AgF2H in R-3m, no. 166, biaxially strained by +2% in the (0001) plane, cell otherwise fixed by rSCAN (remark: doubtful) -> orientationally averaged effective hole mass (harmonic average) 5.795 m0
C16H4F10N4 in P-1, no. 2, at 2 GPa by HSE06+D3(BJ) (remark: doubtful) -> orientationally averaged effective hole mass (harmonic average) 3.575 m0